Computed values

Fe substituting for Ga at the Ga core of a 90° Shockley partial in gallium antimonide (F-43m) (Burgers vector 1/6⟨112⟩, line along ⟨110⟩, glide plane (111), core structure: glide set, with the double-period reconstruction, one defect per 17.3 Å of line) was studied in HSE06 on r²SCAN geometries (remark: the same calculation in r2SCAN missed its lab check in Si; includes the potential of a charged line, which depends on the cell; an electronic state is unsure), where its defect–dislocation interaction energy at defect charge q = -1, with attraction counted as positive equals 0.10 eV. Within PBE0-D3(BJ)/SMD//B3LYP-D4, the reaction in which H2O2 in water oxidizes the silicon–germanium bond of the SiGe model cluster Si(GeH3)(OH)2-GeH3 (1 further explicit water, etchant at 1 mol/L, an alternative to the lowest path found, one-step oxidation) (remark: this method missed its lab check; ωB97M-V's barriers for Ge and SiGe are far above those from measured etch rates) is found to have a free energy of activation ΔG_act (25 °C, max. rise from reactants or any prior minimum) of 100.1 kJ mol⁻¹. A La–Zr defect pair (LaHf–ZrHf) in monoclinic hafnium dioxide (charge 0, spin 1/2, about C1 symmetry, nucleus: O with 2 Hf at 2.04 to 2.10 Å, 1 O at 2.09 Å and 1 La at 2.36 Å, with the most spin) was studied in HSE06, where its ¹⁷O Fermi contact term equals -56.5 MHz, its ¹⁷O dipolar hyperfine coupling T (A∥ = a_iso + 2T) equals -81.2 MHz, its ¹⁷O quadrupolar coupling constant CQ equals -8.20 MHz, its EFG asymmetry parameter η equals 0.33, its integrated spin magnetization in the atom's Voronoi volume equals 0.489 electrons and its integrated s spin density inside the atomic PAW sphere equals 0.010 electrons. The Ru_Mo–Cl_Mo defect pair in molybdenum (Im-3m) (108-site supercell, r = 3.04 Å, lattice-site spacing 2.73 Å, no neighbours of the host in common) was studied in r²SCAN, where its shortest chlorine-molybdenum distance equals 2.48 Å and its off-centre shift of chlorine relative to its lattice site equals 0.29 Å. Within HSE06, a Ga–Na defect pair (GaMg–NaMg) in rock salt magnesia (charge -1, spin 1/2, about C2v symmetry, nucleus: O with 5 Mg at 2.03 to 2.10 Å and 1 Ga at 2.29 Å, 2.29 Å from the atom with the most spin, mean of 2 alike) (remark: this charge is never the stable one) is found to have a ¹⁷O principal hyperfine coupling constant (smallest in magnitude) of -110 MHz, a ¹⁷O HFC principal value Aii (second largest in magnitude) of -110 MHz, an oxygen-17 hyperfine interaction tensor eigenvalue farthest from zero of -143 MHz and a core-polarization contribution to the ¹⁷O isotropic hyperfine coupling constant of 6.79 MHz. Within RPBE//r²SCAN+rVV10, the reaction O-H* + (O)2ZrCl2* → (O)3ZrCl* + HCl (later ligand exchange; following O-H* + ZrCl4 → O-ZrCl3* + HCl and then O-H* + O-ZrCl3* → (O)2ZrCl2* + HCl; the grafted Zr is bonded to two O and one OH of the surface) on hydroxylated α-Al2O3(0001), with 15.3 bridging OH per nm² (1.37 nm² cell) (remark: not checked against measurements; other bonds change too) is found to have a reaction energy with products at infinite separation of 0.93 eV. Within binary-encounter-Bethe (BEB) theory on G0W0 levels//ωB97X-D3(BJ), gaseous RuOBr2 (name: dibromooxoruthenium) (remark: not checked against measurements; a ground state's spin is unsure) is found to have an electron-impact ionisation rate coefficient for Maxwellian electrons at kT = 2 eV of 4.6e-16 m³/s, an electron-impact ionisation rate coefficient for Maxwellian electrons at kT = 3 eV of 3.8e-15 m³/s, an electron-impact ionisation rate coefficient for Maxwellian electrons at kT = 5 eV of 2.3e-14 m³/s and an electron-impact ionisation rate coefficient for Maxwellian electrons at kT = 10 eV of 1.1e-13 m³/s. A vacancy–H defect pair (V_F–H_i) in fluorite calcium fluoride (charge 0, Td symmetry, atom: the defect's H, with 4 Ca and 6 F as neighbours) was studied in r²SCAN (remark: the H fills the vacancy), where its on-site IFC along the stiffest principal axis (rest of the lattice fixed) equals 3.35 eV/Å², its middle eigenvalue of the on-site force-constant matrix with all other atoms held fixed equals 3.33 eV/Å², its on-site force constant along the softest direction (all other atoms fixed) equals 3.31 eV/Å² and its H − D isotopic difference in harmonic zero-point vibrational energy (ZPVE) equals 51 meV. The etch step (*N)SiCl3 + HCl(g) → *NH + SiCl4(g) (HCl breaking the last Si-N back bond; once the site has reacted with 2 HCl) on β-Si3N4(0001) with 6.0 Cl and 6.0 NH per nm² (1.50 nm² cell) was studied in rev-vdW-DF2//r²SCAN+rVV10 (remark: r2SCAN+rVV10 missed its lab check on barriers; includes the strain of a crowded layer), where its activation barrier relative to the adsorbed reactants equals 1.20 eV, its relative TS energy (separated reactants = 0) equals 1.04 eV, its ΔE‡_rev (adsorbed products → TS) equals 2.44 eV and its overall activation energy (maximum energy rise from any state to any later state, desorption included) equals 1.20 eV. Within r²SCAN+rVV10, HF-covered tetragonal SrTiO3(001), SrO-terminated, at 7.4 HF per nm², starting from the bare surface (1.21 nm² supercell) (remark: a rebuilt layer, which a real surface needn't reach) is found to have a broken backbonds per supercell of 13. Within HSE06, a C substitutional on O (CO) in ordered Hf0.5Zr0.5O2 (Pc) (2Hf+2Zr-coordinated O site (mean 2.19 Å), net spin polarization 0 μB in the +4 charge state and 1 μB in the +3 charge state, +4 state taken in its metastable configuration) (remark: it has rearranged away from the named sites) is found to have a ΔQ (+4/+3) of 3.09 amu^½ Å and a largest atomic displacement between the +4 and +3 charge states of 0.20 Å. Within LDA on r²SCAN+rVV10 geometries, a shorted capacitor of wurtzite Zn0.67Mg0.33O (0001) between V-ended VN(111) electrodes (8 cation planes thick, ordered alloy with zigzag chains of the rarer cation, rock-salt VN strained to fit the film, single domain) (remark: not checked against measurements; an electrode reconstructed; an interface reacted; carriers spilled into the film in r2SCAN+rVV10, so barriers and fields reflect a pinned band edge, not the interface) is found to have an out-of-plane electric field Ez inside the film (negative if antiparallel to P) of 7.3 MV/cm. A Be substitutional on Si (BeSi) in tungsten disilicide (I4/mmm) was studied in r²SCAN, where its q_Bader(Be) equals 1.49 e, its Be magnetic moment equals 0 μ_B, its relaxation volume ΔV_rel equals -2.7 Å³, its shortest beryllium-silicon distance equals 2.46 Å and its shortest beryllium-tungsten distance equals 2.62 Å. an O vacancy with added N near the interface of orthorhombic HfO2(100) on amorphous SiO2 (located 0.3 Å inside the orthorhombic HfO2 layer from interface 1) was studied in HSE06 (remark: one site in one model; this method missed its lab check), where its 14N isotropic hyperfine interaction at the main spin-bearing atom, charge state 0 equals 27.7 MHz. Within PBE0-D3(BJ)//ωB97X-D3(BJ), the gas-phase ligand exchange Rh(C2H4)2(acac) + AlCl3 → Rh(C2H4)2Cl + Al(acac)Cl2 (acac: acetylacetonate) (remark: not checked against measurements) is found to have a H(products) − H(reactants) at 298 K of -85.7 kJ mol⁻¹. Within LAK on r²SCAN geometries, an O atom (bonded to 3 In; 3.36 Å from the defect) at interstitial H (charge -1; as a hydroxyl; nearest metals In at 2.5 Å, In at 2.5 Å, In at 2.6 Å, In at 2.9 Å and In at 2.9 Å) in a-In-Zn-O (cation ratio In:Zn = 5:1) (remark: such values missed their lab check; a learned potential made the glass; the structure isn't a minimum in HSE06; it may ionize in a larger cell; metals trap two of the electrons, and in HSE06 such forms are almost never as stable as charge +1; includes a lasting rearrangement of the glass) is found to have a ¹⁷O NMR quadrupolar coupling parameter C_Q of 5.06 MHz. Within LAK on r²SCAN geometries, an In atom (bonded to 4 O; 2.81 Å from the defect) at interstitial H (charge +1; as a hydroxyl; nearest metals Zn at 2.3 Å, Zn at 2.4 Å, In at 2.6 Å, In at 2.8 Å and In at 2.9 Å) in amorphous In-Zn oxide (In:Zn = 1:3) (remark: such values missed their lab check, which had only other elements; a learned potential made the glass) is found to have a QCC C_Q for In-115 of 279 MHz. Within r²SCAN+rVV10, HCl-loaded (4.1 per nm²) GaN(10-10) with one NH2 bound to each top Ga and one H bound to each top N (0.99 nm² supercell) is found to have a Bader charge state (average net charge) of newly added H attached to 1 N of 0.47 e and a mean length of the H-N bonds formed by added H with N coordination number 1 of 1.042 Å. the reactant complex of the gas-phase protolysis CuI + (CH3)2NNH2 → Cu(CH3N(CH3)NH) + HI (singlet) was studied in PBE0-D3(BJ)//ωB97X-D3(BJ) (remark: not checked against measurements), where its ΔH(298 K) relative to separated reactants equals -152.0 kJ mol⁻¹. a shorted capacitor of monoclinic (P21/c) Hf0.5Zr0.5O2 (001) between Ni(001) electrodes (8 cation planes thick, ordered alloy, clamped to the polar phase's lattice, twofold axis a along the polar phase's long axis, fcc Ni strained to fit the film, abrupt single-domain model) was studied in RPBE on r²SCAN+rVV10 geometries (remark: not checked against measurements), where its abs(Ez) in the film equals 0.0 MV/cm. Within r²SCAN+rVV10 on r²SCAN geometries, interstitial Rh in amorphous Nb2O5 (ensemble mean over amorphous models, lowest-energy site in each) (remark: not checked against measurements; a learned potential made the glass) is found to have a (+3/+1) CTL above the VBM of 2.02 eV and a (+1/−1) CTL above the VBM of 2.72 eV. adsorbed ClF3 on hydroxylated bixbyite-type In2O3(111), 3.4 bridging OH/nm² (adsorbed without dissociation, 0.56/nm²) was studied in r²SCAN+rVV10 (remark: partly dissociated, with a bond stretched by over 18%; at best metastable, as a reacted form is lower in r2SCAN+rVV10), where its shortest bond length between an F atom of the adsorbate and an In atom of the surface equals 2.12 Å, its shortest bond length between an Cl atom of the adsorbate and an O atom of the surface equals 1.87 Å, its shortest hydrogen bond donated by surface O-H groups, H···F distance equals 1.94 Å and its maximum change in Cl–F bond length upon adsorption equals 0.447 Å. Within B2GP-PLYP-D3(BJ)//ωB97X-D3(BJ), the gas-phase dissociative electron attachment e⁻ + SbMe2(NEt2) → SbMe(NEt2)⁻ + CH3 (remark: not checked against measurements) is found to have a minimum energy thermochemically required for the reaction at 0 K of 1.45 eV. Diffusion of O-site Cl via O vacancies in bromellite (beryllia) (path: the lowest for long-range travel within one plane, charge +1) was studied in PBEsol (remark: a rival form or path lies close; not checked against measurements), where its lowest eigenvalue of the saddle-point elastic dipole tensor relative to the orientation-averaged ground state (positive for lattice expansion) equals 0.7 eV, its intermediate principal component of the activation elastic dipole, saddle point minus orientation-averaged ground state (positive if it expands the crystal) equals 4.8 eV and its largest eigenvalue of ΔPij = Pij(saddle) − ⟨Pij(ground state)⟩ averaged over orientations (positive for lattice expansion) equals 13.6 eV. the transfer of one hydrogen atom from Co(CH2CHCH2)(CO)3* to the surface, leaving Co(CH2CHCH)(CO)3*, on CoSi(100) (Co/Si-terminated, 3.8 preadsorbed CO/nm²) (supercell area of 1.56 nm²) was studied in rev-vdW-DF2 (remark: this method missed its lab check on clean surfaces' barriers), where its transition-state energy relative to the adsorbed reactant equals 1.11 eV, its reverse barrier referenced to the products adsorbed separately equals 1.25 eV and its transition-state energy referenced to the vapor-phase reactant equals -1.09 eV. An In atom (bonded to 5 O at 2.13 to 2.16 Å) in amorphous In-Ga-Zn-O (In:Ga:Zn = 3:1:1) (sample 6, generated by quenching, no defect introduced) was studied in r²SCAN (remark: such values missed their lab check, which had only other elements; a learned potential made the glass), where its QCC C_Q for In-115 equals 215 MHz and its EFG asymmetry parameter η equals 0.67. Within HISS, amorphous indium gallium zinc oxide (In:Ga:Zn = 1:3:2 in atomic ratio) with interstitial oxygen (site whose relaxed q = 0 state is a peroxy group, bonds in Å: first O to Ga 1.88 and Zn 2.05, second O to Zn 2.13 and In 2.21) (remark: a learned potential made the glass; not checked against measurements, and a related check on crystals missed; one site in one model; includes a lasting rearrangement of the glass) is found to have a (0/−2) CTL below the CBM of 1.59 eV and a (0/−2) CTL above the VBM of 2.18 eV. An ordered monolayer of the phosphonic acid C12H27O3P (R-PO(OH)2 → RPO3H* + ½ H2, R = dodecyl) on clean Nb(110) single-crystal surface was studied in BEEF-vdW on rev-vdW-DF2 geometries (remark: this kind of calculation missed its lab check), where its grafting density giving the lowest per-molecule energy (of 3.72, 4.34 and 5.21) equals 3.72 molecules/nm². Sulfur trapped by the tantalum vacancy in ditantalum nitride (P-31m) was studied in RPBE on rescaled r²SCAN geometries (remark: not checked against measurements; the lowest interstitial has a host atom off its site, which may take a high barrier to reach; in the undisturbed crystal it would dissolve less, bind to vacancies more strongly and perhaps move faster), where its log₁₀(N_vac/N_host) for a trapped S fraction of 0.5 at T = 100 °C equals -38.8, its log₁₀(N_vac/N_host) for a trapped S fraction of 0.5 at T = 400 °C equals -21.9 and its log₁₀(N_vac/N_host) for a trapped S fraction of 0.5 at T = 800 °C equals -14.0. Within transition-state theory on HSE06-D3(BJ)//r²SCAN+rVV10 with a ωB97M-V cluster correction, the etch step (*CH2)(*O)2SiF + H(g) → (*CH2)(*O)SiHF + *O• (H• breaking the Si-O back bond, from the Si side; CH2 in place of one of the site's O neighbours) on (101) surface of α-cristobalite SiO2 with a single-silanol density of 4.9 nm⁻² (cell area 1.63 nm²) (remark: r2SCAN+rVV10 missed its lab check on barriers; a lower path may exist; semilocal DFT tends to lower or remove radicals' barriers; the saddle may be that of another motion) is found to have a log10 of the reaction rate per free site in s⁻¹ from the gas phase at 1 Torr and 25 °C of -33.3, a log10 of the reaction rate per free site in s⁻¹ from the gas phase at 1 Torr and 250 °C of -16.9 and a log10 of the reaction rate per free site in s⁻¹ from the gas phase at 1 Torr and 600 °C of -8.2. the ML GaSe/ML In2Te3 vdW heterostructure (In2Te3 in the polar α-In2Se3 phase) (switching-induced change, dipole away from GaSe to toward GaSe, 2×2/√3×√3R30° cell, polar layer strained) was studied in HSE06 on r²SCAN+rVV10 geometries (remark: not checked against measurements), where its shift of the GaSe conduction band minimum relative to that of the polar layer equals -0.914 eV and its change in the mean on-site electrostatic potential of GaSe referenced to that of the polar layer equals 0.978 V. Within r²SCAN, an O atom (bonded to 1 In and 2 Ga; to 1 In, 2 Ga and 1 Zn without the defect; 2.33 Å from the defect) at an O vacancy (charge 0; the missing O was bonded to 1 In and 2 Ga; nearest metals Ga at 1.4 Å, Ga at 1.5 Å, In at 3.3 Å, In at 3.4 Å and Ga at 3.5 Å) in amorphous In-Ga-Zn oxide (In:Ga:Zn = 1:2:1) (remark: such values missed their lab check; a learned potential made the glass; includes a lasting rearrangement of the glass) is found to have a ¹⁷O NMR quadrupolar coupling parameter C_Q of -3.26 MHz and an EFG asymmetry parameter η of 0.84.